DFT results

We ran RPA@r²SCAN on RbNa5H6 (P-62m) (remark: doubtful: the cell and its end members may not have kept one structure) and found that its alloy formation enthalpy from the P63/mmc parent compounds NaH and RbH is 37.16 meV per atom.